Calculated properties

HSE run on NiHfO3 (space group R-3) finished: position of the strongest IR peak (HSE06) = 307 1/cm, HSE06 integrated intensity of the strongest infrared band = 1508 km/mol per formula unit, volume-normalized sum of all IR mode intensities calculated with HSE06 = 72.42 km/mol per Å³, HSE06 intensity of the strongest IR band as a share of the total IR intensity = 37 %, highest zone-centre vibrational wavenumber from HSE06, excluding the LO shift = 681 1/cm
HSE run on LaSc3Te6 (space group Cmc21) finished: position of the strongest IR peak (HSE06) = 175 1/cm, HSE06 integrated intensity of the strongest infrared band = 1518 km/mol per formula unit, volume-normalized sum of all IR mode intensities calculated with HSE06 = 12.05 km/mol per Å³, HSE06 intensity of the strongest IR band as a share of the total IR intensity = 37 %, highest zone-centre vibrational wavenumber from HSE06, excluding the LO shift = 272 1/cm
HSE run on Cu3Ti3O8 (space group #12) finished: position of the strongest IR peak (HSE06) = 226 1/cm, HSE06 integrated intensity of the strongest infrared band = 5369 km/mol per formula unit, volume-normalized sum of all IR mode intensities calculated with HSE06 = 124.82 km/mol per Å³, HSE06 intensity of the strongest IR band as a share of the total IR intensity = 28 %, highest zone-centre vibrational wavenumber from HSE06, excluding the LO shift = 783 1/cm
HSE run on BaNi2F6 (space group #62) (remark: with a line 91% as strong at 305 cm⁻¹) finished: position of the strongest IR peak (HSE06) = 273 1/cm
HSE run on MgGa2SiAs4 (space group #121) (remark: with a line 87% as strong at 394 cm⁻¹) finished: position of the strongest IR peak (HSE06) = 249 1/cm
HSE run on Cu2ZnNiO4 (space group #91) finished: position of the strongest IR peak (HSE06) = 432 1/cm, HSE06 integrated intensity of the strongest infrared band = 3021 km/mol per formula unit, volume-normalized sum of all IR mode intensities calculated with HSE06 = 57.30 km/mol per Å³, HSE06 intensity of the strongest IR band as a share of the total IR intensity = 68 %, highest zone-centre vibrational wavenumber from HSE06, excluding the LO shift = 600 1/cm
HSE06+D3 run on AlTeI (space group #62) (remark: with a line 83% as strong at 386 cm⁻¹) finished: position of the strongest IR peak (HSE06) = 258 1/cm
HSE run on Ag2CrIO6 (space group R3) finished: position of the strongest IR peak (HSE06) = 461 1/cm, HSE06 integrated intensity of the strongest infrared band = 1786 km/mol per formula unit, volume-normalized sum of all IR mode intensities calculated with HSE06 = 41.87 km/mol per Å³, HSE06 intensity of the strongest IR band as a share of the total IR intensity = 32 %, highest zone-centre vibrational wavenumber from HSE06, excluding the LO shift = 687 1/cm